First-principles data

Q: What does hybrid DFT (HSE06) give for AgTlMnTe2 [F222] (at 1.5 GPa)?
A: The largest local magnetic moment (spin contribution) is 4.413 μ_B.

Q: What does DFT (r2SCAN) give for Zr$_{2}$TiCu$_{3}$ intermetallic [P4/mmm]?
A: The net magnetization is 0.42 μB per atom.